Simulation summary

InS (P-6m2), electrons | r²SCAN + spin-orbit coupling | Seebeck coefficient α for a doping density of 1e+18/cm³ at 300 K -278 μV K⁻¹ | Seebeck coefficient α for a doping density of 1e+19/cm³ at 300 K -110 μV K⁻¹ | Seebeck coefficient α for a doping density of 1e+20/cm³ at 300 K -31 μV K⁻¹
O12 Te1 Y6 (R-3), holes | r²SCAN + spin-orbit coupling | Seebeck coefficient α for a doping density of 1e+18/cm³ at 300 K 771 μV K⁻¹ | Seebeck coefficient α for a doping density of 1e+19/cm³ at 300 K 573 μV K⁻¹ | Seebeck coefficient α for a doping density of 1e+20/cm³ at 300 K 375 μV K⁻¹ | Seebeck coefficient α for a doping density of 1e+21/cm³ at 300 K 180 μV K⁻¹
C₁₂H₁₂CdCl₂N₂O₂ (P-1), negative charge carriers (e⁻) | r²SCAN + spin-orbit coupling | Seebeck coefficient α for a doping density of 1e+18/cm³ at 300 K -612 μV K⁻¹ | Seebeck coefficient α for a doping density of 1e+19/cm³ at 300 K -414 μV K⁻¹ | Seebeck coefficient α for a doping density of 1e+20/cm³ at 300 K -223 μV K⁻¹ | Seebeck coefficient α for a doping density of 1e+21/cm³ at 300 K -58 μV K⁻¹
Cr2 H6 In3 K1 O14 (R-3m), holes | HSE06 + spin-orbit coupling | Seebeck coefficient α for a doping density of 1e+18/cm³ at 300 K 574 μV K⁻¹ | Seebeck coefficient α for a doping density of 1e+19/cm³ at 300 K 377 μV K⁻¹ | Seebeck coefficient α for a doping density of 1e+20/cm³ at 300 K 184 μV K⁻¹ | Seebeck coefficient α for a doping density of 1e+21/cm³ at 300 K 22 μV K⁻¹
B3 Be3 F4 Na1 O9 Sr3 (R3m), negative charge carriers (e⁻) | HSE06 + spin-orbit coupling | Seebeck coefficient α for a doping density of 1e+18/cm³ at 300 K -411 μV K⁻¹ | Seebeck coefficient α for a doping density of 1e+19/cm³ at 300 K -220 μV K⁻¹ | Seebeck coefficient α for a doping density of 1e+20/cm³ at 300 K -72 μV K⁻¹
Ge2 Na2 S6 Zn1 (Cc), holes | HSE06 + spin-orbit coupling | Seebeck coefficient α for a doping density of 1e+18/cm³ at 300 K 544 μV K⁻¹ | Seebeck coefficient α for a doping density of 1e+19/cm³ at 300 K 348 μV K⁻¹ | Seebeck coefficient α for a doping density of 1e+20/cm³ at 300 K 170 μV K⁻¹ | Seebeck coefficient α for a doping density of 1e+21/cm³ at 300 K 65 μV K⁻¹
anorpiment (As₂S₃), negative charge carriers (e⁻) | r²SCAN + spin-orbit coupling | Seebeck coefficient α for a doping density of 1e+18/cm³ at 300 K -585 μV K⁻¹ | Seebeck coefficient α for a doping density of 1e+19/cm³ at 300 K -388 μV K⁻¹ | Seebeck coefficient α for a doping density of 1e+20/cm³ at 300 K -200 μV K⁻¹ | Seebeck coefficient α for a doping density of 1e+21/cm³ at 300 K -41 μV K⁻¹
As2 Ba1 O7 Zn1 (P2₁/c), negative charge carriers (e⁻) | r²SCAN + spin-orbit coupling | Seebeck coefficient α for a doping density of 1e+18/cm³ at 300 K -390 μV K⁻¹ | Seebeck coefficient α for a doping density of 1e+19/cm³ at 300 K -201 μV K⁻¹ | Seebeck coefficient α for a doping density of 1e+20/cm³ at 300 K -63 μV K⁻¹